| compound | symmetry | functional | result |
|---|---|---|---|
| CaZn3Al2 | P6/mmm | r²SCAN | unscreened free-carrier plasma energy ħω_p 5.49 eV; minimum Drude plasma frequency over polarization directions 5.28 eV; lowest-energy plasmon 12.43 eV; LSPR quality factor −ε′/ε″ (λ = 633 nm) 0.25; fraction of incident sunlight absorbed by an opaque specimen 31 %; visible transmittance T_vis at a film thickness of 10 nm 13 % |
| Ni3OF5 | Pmn21 | r2SCAN+U shifted to the HSE06 gap | index of refraction for a-polarized light (589 nm) 1.78; refractive index along the b axis at 589 nm 1.72; index of refraction along c at a wavelength of 589 nm 1.72 |